Computed values

ZnO, defect pair of a Li atom occupying a Zn lattice site and a Na atom occupying a Zn lattice site, charge -1, spin 1/2, about C1 symmetry, nucleus: Zn with 4 O at 1.94 to 2.01 Å, 2.01 Å from the atom with the most spin
functional: r²SCAN on HSE06 geometries
CQ(⁶⁷Zn): 8.57 MHz
net spin within the atom's Voronoi cell: 0.015 electrons